Task: estimate the r2SCAN meta-GGA result for selenium at an interstitial site (Se_i) in cubic Sc3ZrN3 (I-43m).
Answer: net cell magnetic moment change ΔM for one added Se atom 0.00 μ_B

Q: What does r2SCAN meta-GGA give for selenium at an interstitial site (Se_i) in hexagonal Pd7B3 (P63mc)?
A: The net cell magnetic moment change ΔM for one added Se atom is 0.00 μ_B.

Task: estimate the r2SCAN meta-GGA result for selenium at an interstitial site (Se_i) in rhombohedral Mn3CoSi4 (R3).
Answer: net cell magnetic moment change ΔM for one added Se atom -4.33 μ_B

Q: What does r2SCAN meta-GGA give for selenium at an interstitial site (Se_i) in orthorhombic FeCo2B (Pnma)?
A: The net cell magnetic moment change ΔM for one added Se atom is -2.5 μ_B.

Q: What does r2SCAN meta-GGA give for selenium at an interstitial site (Se_i) in trigonal Co2AlSi2 (P-3m1)?
A: The net cell magnetic moment change ΔM for one added Se atom is 0.00 μ_B.